First-principles data

rev-vdW-DF2 run on reaction Cu(hfac)(cod)* → Cu(cod)* + hfac* on Al-terminated θ-CuAl2(001) precovered with 13.7 H per nm², 1.83 nm² cell, cod: 1,5-cyclooctadiene, hfac: hexafluoroacetylacetonate (remark: the barrier may be too high, as the path starts above the reactants' lowest state; the saddle has no imaginary mode on a rigid slab; the surface itself rearranges; the layer rearranges into a higher form than its reference, and a lower one may exist; may include a further rebuilding of the surface) finished: Cu-O distance in the transition state (breaking bond) = 2.19 Å, net Bader charge on the adsorbate in the transition state = -1.83 e, zero-point correction to the forward barrier = 0.00 eV
DD-r²SCAN run on hexagonal La2O3, C dopant on a La site, spin state with total moment 1 μB for defect charge 0 and 0 μB for defect charge -1, metastable form of the defect at charge 0 (remark: it has rearranged away from the named sites; one charge is never the lowest (negative U); such values missed their lab check) finished: vertical emission energy if radiative (electron capture at charge 0) = 0.91 eV, vertical photoionization energy (electron release from charge -1) = 4.87 eV
r²SCAN-D4//ωB97X-D3(BJ) run on ligand-exchange pathway from SiH2(OCH3)2 + AlH3 to SiH3OCH3 + AlH2(CH3O) in the gas phase (remark: not checked against measurements) finished: reaction enthalpy at 298 K = -27.3 kJ/mol
LAK on r²SCAN geometries run on amorphous mixed oxide of indium, gallium and zinc in the atomic proportions 3:2:1, O atom (bonded to 3 In and 1 Zn; 3.63 Å from the defect) at an O vacancy (charge +2; the missing O was bonded to 3 In; nearest metals In at 2.0 Å, In at 2.3 Å, In at 2.4 Å, Ga at 3.1 Å and Ga at 3.4 Å) (remark: such values missed their lab check; a learned potential made the glass) finished: quadrupole coupling C_Q of ¹⁷O = -3.11 MHz